First-principles data

Formula, Symmetry, Theory, Elastic Debye temperature θD [K]
LaY3Te4F4, P2/m, PET-MAD-S 1.6 (machine-learned potential), 250.4
K2NaSbS2Se2, Fmm2, PET-OMAD-S+D3(BJ) (machine-learned potential), 207.2
LaRhP, P-6m2, PBEsol, 272.4
MoPAs, Cmc21, PBEsol, 541.9